DFT results

PdMoTa<sub>2</sub> (space group P4/mmm, tetragonal) by EAM (force field) => bulk modulus 214 GPa
LaCaSe<sub>2</sub> (space group P4/mmm, tetragonal) by PBEsol => bulk modulus 65 GPa
K4Li4SSeTe2 (space group I4mm) by HSEsol+SOC => bulk modulus 25 GPa
Zn<sub>2</sub>Li<sub>2</sub>Ca<sub>3</sub>P<sub>4</sub> (space group P-3m1, trigonal) by PET-OMat-S (machine-learned potential) => bulk modulus 57 GPa
MnFr<sub>2</sub>I<sub>4</sub>Cl<sub>2</sub> (space group I4/mmm, tetragonal) by PBEsol => bulk modulus 12 GPa
RuSbS (space group P2<sub>1</sub>/c, monoclinic) by PET-OMAD-S (machine-learned potential) => bulk modulus 140 GPa
TiRuNi2 (space group P4/mmm) by HSE06 => bulk modulus 232 GPa
Sr<sub>2</sub>N<sub>2</sub>Cl (space group C2/c, monoclinic) by r2SCAN => bulk modulus 49 GPa
ScInGaAl3P6 (space group P3) by GFN1-xTB (tight binding) => bulk modulus 67 GPa
TaSnPtS6 (space group Cm) by rVV10 => bulk modulus 36 GPa
PbNa<sub>2</sub>K<sub>2</sub>O<sub>4</sub> (space group C2/m, monoclinic) by MACE-MPA-0 (machine-learned potential) => bulk modulus 44 GPa
Be<sub>2</sub>Na<sub>2</sub>SbAs (space group P-6m2, hexagonal), superlattice period 1 + 1 by PBEsol => bulk modulus 41 GPa
Al<sub>2</sub>InAsSb<sub>2</sub> (space group P3m1, trigonal) by HSE06 => bulk modulus 55 GPa
V4SnO2Se (space group P-6m2) by PBEsol => bulk modulus 164 GPa
BiNa<sub>2</sub>K (space group Fm-3m, cubic), fixed KNa<sub>2</sub>Sb cell by PET-OMat-S (machine-learned potential) => bulk modulus 20 GPa
LaY3Se8 (space group Cm) by PBEsol => bulk modulus 62 GPa
SnLi<sub>2</sub>K<sub>2</sub>Se<sub>4</sub> (space group C2/m, monoclinic) by PET-OMat-S (machine-learned potential) => bulk modulus 26 GPa
NaSbS (space group P2<sub>1</sub>/m, monoclinic) by MACE-MPA-0 (machine-learned potential) => bulk modulus 19 GPa
BiSr<sub>2</sub>F<sub>2</sub> (space group I4/mmm, tetragonal) by PBEsol => bulk modulus 46 GPa
AlHfPd2 (space group P4/mmm) by MACE-MPA-0 (machine-learned potential) => bulk modulus 143 GPa
Zn<sub>2</sub>CdMgO<sub>4</sub> (space group I-42m, tetragonal) by SevenNet-l3i5 (machine-learned potential) => bulk modulus 116 GPa
CaSiSeO<sub>6</sub> (space group P312, trigonal) by SevenNet-0 (machine-learned potential) => bulk modulus 123 GPa
SnSi<sub>2</sub>Ge<sub>3</sub> (space group I-4m2, tetragonal) by PET-OMat-S (machine-learned potential) => bulk modulus 60 GPa
NbWGe<sub>2</sub> (space group P-6m2, hexagonal) by PET-OMAD-S (machine-learned potential) => bulk modulus 176 GPa
ZrHf<sub>3</sub>N (space group Pm-3m, cubic) by PBEsol => bulk modulus 154 GPa
Ti<sub>2</sub>MoHfN<sub>4</sub> (space group Pmm2, orthorhombic) by PET-MAD-S 1.6 (machine-learned potential) => bulk modulus 255 GPa
InAuIrHf (space group F-43m, cubic) by PET-OMAD-S (machine-learned potential) => bulk modulus 172 GPa
WVO<sub>5</sub> (space group P4/n, tetragonal) by rVV10 => bulk modulus 32 GPa
Ti2AlAg (space group P4/mmm) by PBEsol => bulk modulus 125 GPa
Sb<sub>3</sub>AsO<sub>4</sub>F<sub>4</sub> (space group P1, triclinic) by HSE06+D3(BJ) (remark: doubtful: it relaxed to a cell whose proportions differ from the given one's by over 8%) => bulk modulus 12 GPa
Al<sub>3</sub>InP<sub>4</sub> (space group Pm, monoclinic) by PBEsol => bulk modulus 81 GPa
K<sub>2</sub>TiTeO<sub>6</sub> (space group Fm-3m) by LDA+U => bulk modulus 181 GPa